V8CrMn (C2/m) was studied in HSE06, where its density of states within about 0.2 eV of the Fermi level equals 0.717 states/eV per atom.
Within HSE06, intermetallic Ti₄Mo (I4/m, #87) (+1.5% uniaxial strain along [100]) is found to have a density of states within about 0.2 eV of the Fermi level of 0.953 states/eV per atom.